Calculated properties

According to r2SCAN+rVV10, Fm-3m LuS(100) on Pmc21 AlInN2(010) [wurtzite (10-10)] (remark: this method failed a lab check: work of separation) has a work of interfacial separation of 2.19 J m⁻².